{"formula": "(2×1)-reconstructed Si(100) surface with one Si–NH2 and one Si–H per dimer, all Si–NH2 on the same side of the row", "case": "surface Si atom (bonded to N and 2 Si, and to O of the adsorbate; 1.5 Å below the adsorbate-free surface's top heavy atom) beside reacted acetylacetone (enol) (inserted into a surface Si-Si bond), adsorbate coverage of 0.85 per nm²", "xc": "r²SCAN on r²SCAN+rVV10 geometries", "remark": "other products may be lower", "Bader atomic charge q(Si) in the electronic ground state [e]": 1.58, "final-state Bader charge of Si, including the core-hole charge [e]": 0.81}
{"formula": "dried amorphous SiO2, with strained, exposed Si and 1.4 free OH per nm²", "case": "surface Si atom (bonded to 4 O, and to N of the adsorbate; 1.4 Å below the adsorbate-free surface's top heavy atom) beside intact adsorbed SiMe3(NHSiMe3), coverage 0.69 per nm²", "xc": "r²SCAN on r²SCAN+rVV10 geometries", "remark": "one small patch, and a learned potential made the glass; the surface is metastable, as it has a lower form", "Bader atomic charge q(Si) in the electronic ground state [e]": 3.21, "final-state Bader charge of Si, including the core-hole charge [e]": 3.26}